Computed values

When the gas-phase dissociative electron attachment e⁻ + Rh(allyl)3 → Rh(allyl)2 + allyl⁻ is calculated with r2SCAN-D4//ωB97X-D3(BJ) (remark: not checked against measurements), the thermochemical threshold energy at 0 K is 1.57 eV.

When bis(acetylacetonato)dioxomolybdenum adsorbed on a-Si3N4 with an areal density of 4.3 per nm² for NH2 and 4.3 per nm² for NH (2.33 nm² of surface per supercell) is calculated with transition-state theory on optB88-vdW//r2SCAN+rVV10 (remark: not checked against measurements; one patch of a glass that a learned potential made; the slab has a lower form), the Arrhenius activation energy of molecular desorption (250 °C) is 1.26 eV, the log10 of the rate constant of molecular desorption in s⁻¹ (150 °C) is 4.5, the log10 of the rate constant of molecular desorption in s⁻¹ (250 °C) is 7.4, the log10 of the rate constant of molecular desorption in s⁻¹ (350 °C) is 9.3 and the log10 of the rate constant of molecular desorption in s⁻¹ (450 °C) is 10.7.

When an O atom (bonded to 1 Ga and 2 Zn; 3.30 Å from the defect) at an O vacancy (charge 0; the missing O was bonded to 2 Ga and 1 Zn; nearest metals Ga at 1.5 Å, Ga at 1.8 Å, Ga at 3.2 Å, Zn at 3.3 Å and Zn at 3.4 Å) in amorphous In-Ga-Zn oxide (In:Ga:Zn = 1:1:2) is calculated with r2SCAN (remark: such values missed their lab check; a learned potential made the glass; includes a lasting rearrangement of the glass), the quadrupole coupling C_Q of ¹⁷O is 5.98 MHz and the field-gradient asymmetry η is 0.84.

We ran RPBE on the Cu vacancy on Al/Cu-terminated D513 Cu2Al3(11-20) (ideal cut) (remark: the same calculation in r2SCAN missed its lab check on pure metals' adatoms; this ideal face wouldn't be stable in equilibrium) and found that its migration barrier (along [001]) is 0.94 eV, its activation energy of diffusion, formation plus migration (along [001], stoichiometric crystal at 300 °C) is 1.38 eV, its migration barrier (across [001]) is 0.97 eV and its activation energy of diffusion, formation plus migration (across [001], stoichiometric crystal at 300 °C) is 1.40 eV.

We ran RPBE//r2SCAN+rVV10 on the reaction Al* + 3 F* + 2 CH3OH(g) → Al vacancy + AlF(OCH3)2(g) + 2 HF(g) at a top Al atom (originally bonded to 4 F and 2 O) on AlOF in the amorphous phase (reconstructed surface, 1.39 nm² cell) (remark: r2SCAN+rVV10 missed its lab check on which materials etch; one site of one small amorphous model) and found that its overall reaction energy per atom removed is 4.11 eV.

We ran scalar-relativistic r2SCAN on the Mn–In pair (neutral atoms, isolated) (lowest-lying state found, rV(r)/(Z_1Z_2) in atomic units) (remark: not checked against measurements) and found that its screening function (1.3 Å apart) is 0.00328, its screening function (1.4 Å apart) is 0.00234, its screening function (1.5 Å apart) is 0.00162, its screening function (1.6 Å apart) is 0.00111, its screening function (1.8 Å apart) is 0.000484 and its screening function (2 Å apart) is 0.000167.

When gas-phase silyl group transfer between NbF5 and SiH2Cl2 producing Nb(SiHCl2)F4 and HF is calculated with PBE0-D3(BJ)//ωB97X-D3(BJ) (remark: not checked against measurements), the reaction enthalpy at 298 K is 147.0 kJ/mol.

We ran LAK on r2SCAN geometries on an In atom (bonded to 6 O; 2.53 Å from the defect) at interstitial H (charge -1; as a hydroxyl; nearest metals In at 2.4 Å, In at 2.5 Å, In at 2.5 Å, In at 2.6 Å and In at 3.1 Å) in amorphous oxide with a metal composition of In:Ga:Zn = 10:1:1 (remark: such values missed their lab check, which had only other elements; a learned potential made the glass; it may ionize in a larger cell; metals trap two of the electrons, and in HSE06 such forms are almost never as stable as charge +1; includes a lasting rearrangement of the glass) and found that its quadrupole coupling C_Q of ¹¹⁵In is -159 MHz.

When the transition state of the gas-phase abstraction Ru(dmbd)(CO)3 + NH2 → Ru(CH3C(CH2)C(CH2)CH2)(CO)3 + NH3 (doublet path; dmbd: 2,3-dimethylbutadiene) is calculated with ωB97X-D3(BJ), the magnitude of the imaginary frequency is 1826 cm-1, the total Hirshfeld charge on the first reactant's atoms is 0.05 e and the net spin population on the first reactant's atoms is 0.45.

When an O atom (bonded to 1 In and 2 Zn at 1.88 to 2.12 Å) in amorphous indium zinc oxide with an atomic In:Zn ratio of 1:3 (pristine structure from quench run 2) is calculated with r2SCAN with semicore states (remark: such values missed their lab check; a learned potential made the glass), the quadrupole coupling C_Q of ¹⁷O is 3.49 MHz.

When an O atom (bonded to 1 Ga and 3 Zn; 3.65 Å from the defect) at an O vacancy (charge 0; the missing O was bonded to 2 Ga and 2 Zn; nearest metals Ga at 1.2 Å, Zn at 1.8 Å, Zn at 1.9 Å, Ga at 2.6 Å and Ga at 2.9 Å) in low-density a-InGaZnO4 (ρ = 5.53 g/cm³) is calculated with r2SCAN (remark: such values missed their lab check; a learned potential made the glass), the quadrupole coupling C_Q of ¹⁷O is -1.29 MHz and the field-gradient asymmetry η is 0.24.

When the aqueous equilibrium [VO(OH)3] + H3PO4 + H2O ⇌ [VO2(H2PO4)(H2O)3] (ligand, in any protonation state: phosphate) is calculated with ωB97M-V/SMD//B3LYP-D4 with 12 explicit outer waters (remark: not checked against measurements, and ωB97M-V/SMD's mean absolute error on binding constants is 1.8 log units), the log10 of the equilibrium constant at 25 °C is 0.7 and the standard Gibbs energy of reaction at 25 °C is -3.8 kJ/mol.

We ran r2SCAN+rVV10 on zinc-doped Hf0.5Zr0.5O2, antipolar orthorhombic phase (Pbca), 3.12% of cation sites doped, 1.56% of oxygen sites vacant as compensation (no applied stress, one SQS realization with cell contents Zr16Hf15ZnO63) (remark: not checked against measurements) and found that its shortest edge of the pseudocubic cell is 5.010 Å, its middle edge of the pseudocubic cell is 5.078 Å and its longest edge of the pseudocubic cell is 5.233 Å.

When the point defect Zn(Ni) in nickel silicide (NiSi) in Pnma is calculated with r2SCAN (remark: not checked against measurements), the solution energy (against bulk Zn and bulk Ni) is 2.28 eV.

When monoclinic (P21/c) Hf0.5Zr0.5O2 with Se on 3.12% of the anion sites (no applied stress, one SQS realization with cell contents Hf16Zr16O62Se2) is calculated with r2SCAN+rVV10, the effective coordination number of Se is 4.1 and the mean bond length of Se is 2.639 Å.

We ran B2GP-PLYP-D3(BJ)//ωB97X-D3(BJ) on the gas-phase ion-pair formation e⁻ + AlMe3(NH3) → AlMe2(NH3)⁺ + CH3⁻ + e⁻ (remark: not checked against measurements) and found that its thermochemical threshold energy at 0 K is 8.50 eV.

When Ga on C's site in 4H-SiC in P63mc (4H polytype, hexagonal (h) C site, charge +2, 3 unpaired electrons, no free-carrier scattering, averaged over directions) is calculated with r2SCAN + T-matrix and Boltzmann transport (remark: this method missed its lab check on dopants that give free carriers; the defect's scattering is probably a little low; leaves out scattering by the defect's spin or reorientation), the lattice thermal conductivity at 300 K (1e17 defects/cm³) is 424 W/(m K), the lattice thermal conductivity at 300 K (1e18 defects/cm³) is 397 W/(m K), the lattice thermal conductivity at 300 K (1e19 defects/cm³) is 315 W/(m K) and the lattice thermal conductivity at 300 K (1e20 defects/cm³) is 167 W/(m K).

When gaseous WMe3⁺ (triplet, cation of: trimethyltungsten) is calculated with ωB97X-D3(BJ) (remark: a ground state's spin is unsure), the Hirshfeld charge on the W atom is 0.80 e, the least positive Hirshfeld charge on one methyl ligand is 0.06 e, the most positive Hirshfeld charge on one methyl ligand is 0.09 e, the Hirshfeld spin population on the W atom is 1.85, the lowest Hirshfeld spin population on one methyl ligand is 0.03 and the highest Hirshfeld spin population on one methyl ligand is 0.06.

When polar orthorhombic (Pca21) HfO2 with Ca on 3.12% of the cation sites and compensating vacancies on 1.56% of the O sites (clamped to the polar phase's (001) plane at -1% biaxial strain, in its own lowest orientation, one quasi-random Hf31CaO63 cell) is calculated with r2SCAN (remark: not checked against measurements), the energy relative to the polar Pca21 film is 0.0 meV per formula unit.

We ran r2SCAN + T-matrix and Boltzmann transport on interstitial B in MgO in Fm-3m (charge +3, no free-carrier scattering, 1e20 defects/cm³) (remark: this method missed its lab check on dopants that give free carriers; the defect's scattering is probably a little low) and found that its lattice thermal conductivity at 300 K (free paths limited by boundaries to 20 nm) is 14.1 W/(m K), its lattice thermal conductivity at 300 K (free paths limited by boundaries to 100 nm) is 20.8 W/(m K) and its lattice thermal conductivity at 300 K (free paths limited by boundaries to 1000 nm) is 27.8 W/(m K).

We ran ωB97M-V/SMD//B3LYP-D4 with 12 explicit outer waters and a learned potential's vibrations on the aqueous conversion of [Ni(C2HO4)(H2O)5]⁺ (octahedral, triplet, ligand bound by 1 carboxyl O, protonated at carboxyl O) to [Ni(C2HO4)(H2O)4]⁺ (octahedral, triplet, ligand bound by 2 carboxyl O, protonated at carboxyl O) (balanced by liquid water; ligand, in any protonation state: oxalate) (remark: not checked against measurements; unsure by about 10 kJ/mol) and found that its standard Gibbs energy change at 25 °C is 13.0 kJ/mol.

When gaseous CdI2 in the saturated vapor over solid CdI2 (layered structure, space group P-3m1, 1 formula unit per primitive cell) is calculated with r2SCAN+rVV10//rev-vdW-DF2 (remark: the same calculation in rev-vdW-DF2 missed its lab check on differences between like compounds; melting and decomposition are ignored), the mole fraction (at the temperature where the vapor pressure is 1 Torr) is 0.98.

We ran r2SCAN+rVV10 on a freestanding (110)-oriented monoclinic ZrO2 (P21/c) thin film with a thickness of 8 cation layers (NH substituted for O on both faces, 1 per face per 39 Å² cell) (remark: not checked against measurements) and found that its mean cation Bader charge in cation layer 1 (counted from the surface, mean of both faces) is 2.57 e, its mean cation Bader charge in cation layer 2 (counted from the surface, mean of both faces) is 2.63 e, its mean cation Bader charge in cation layer 3 (counted from the surface, mean of both faces) is 2.67 e and its mean cation Bader charge in cation layer 4 (counted from the surface, mean of both faces) is 2.67 e.

We ran HSE06 on the point defect Ag(Hf) in baddeleyite-type HfO2 (N↑ − N↓ equivalent to 1 μB at q = -2 and 0 μB at q = -3) (remark: such values missed their lab check) and found that its relaxation energy (charge -2, from the geometry of charge -3) is 1.11 eV, its Huang Rhys factor (charge -2, from the geometry of charge -3) is 46, its effective phonon energy (charge -2, along the -2/-3 configuration coordinate) is 19 meV, its relaxation energy (charge -3, from the geometry of charge -2) is 1.27 eV, its Huang Rhys factor (charge -3, from the geometry of charge -2) is 54 and its effective phonon energy (charge -3, along the -2/-3 configuration coordinate) is 19 meV.

We ran ωB97M-V//ωB97X-D3(BJ) on the gas-phase dissociative electron attachment e⁻ + Al(CF3)2 → Al(CF3) + CF3⁻ (remark: not checked against measurements) and found that its thermochemical threshold energy at 0 K is -0.31 eV.

When an In atom (bonded to 6 O; 3.72 Å from the defect) at an O vacancy holding two H (charge 0; as two H on metals; the missing O was bonded to 3 In and 1 Zn; nearest metals In at 1.9 Å, In at 2.5 Å, In at 2.5 Å, Zn at 2.6 Å and In at 3.6 Å) in amorphous In-Ga-Zn oxide (In:Ga:Zn = 5:1:3) is calculated with HSE06 on r2SCAN geometries (remark: such values missed their lab check, which had only other elements; a learned potential made the glass), the quadrupole coupling C_Q of ¹¹⁵In is -59 MHz.

We ran RPBE on r2SCAN geometries on Si diffusion via vacancies in tantalum carbide (TaC) in Fm-3m (replacing carbon, with a carbon-site vacancy as its partner) (remark: not checked against measurements; activation energies built on it missed their lab check) and found that its migration barrier (in all three dimensions) is 3.11 eV and its top of the highest hop in which the guest moves (above the lowest guest-vacancy pair) is 3.11 eV.

When a recoiling Ge atom in SiGe in F-43m (bonded to 4 Si, 144-atom cell at 0 K, kicked along [0.17 -1 0.01], 48° from pointing at a bonded neighbour, on a line that passes 1.6 Å from the Si atom 4.3 Å ahead) is calculated with r2SCAN molecular dynamics (remark: not checked against measurements), the threshold displacement energy (for any lasting damage) is 18.0 eV and the threshold displacement energy (for a Frenkel pair, not necessarily of the struck atom) is 18.0 eV.

We ran ωB97M-V//ωB97X-D3(BJ) on the gas-phase DEA reaction ZnCl(NSi2H6) + e⁻ → Zn(NSi2H6)⁻ + Cl (remark: not checked against measurements) and found that its thermochemical threshold energy at 0 K is 2.42 eV.

When nickel boride (NiB) in Cmcm (J ⟂ [10-1] within the (101) surface plane, single crystal, Fuchs-Sondheimer-type diffuse surfaces with p = 0) is calculated with r2SCAN + a Boltzmann size-effect model (remark: not checked against measurements; its bulk resistivity comes from a calculation that missed its lab check), the thin-film resistivity at 295 K (5 nm thick) is 21.1 μΩ cm, the thin-film resistivity at 295 K (10 nm thick) is 15.6 μΩ cm and the thin-film resistivity at 295 K (20 nm thick) is 12.5 μΩ cm.

When an O atom (bonded to 2 In and 1 Ga at 1.90 to 2.14 Å) in amorphous oxide with a metal composition of In:Ga:Zn = 1:3:2 (pristine structure from quench run 2) is calculated with r2SCAN with semicore states (remark: such values missed their lab check; a learned potential made the glass), the quadrupole coupling C_Q of ¹⁷O is 5.86 MHz.

When the gas-phase reaction Ti(NMe2)3(O2CH) → TiH(NMe2)3 + CO2 is calculated with PBE0-D3(BJ) (remark: not checked against measurements), the activation enthalpy at 298 K (one step) is 167.7 kJ/mol and the activation entropy at 298 K and 1 bar (one step) is 3 J/(mol K).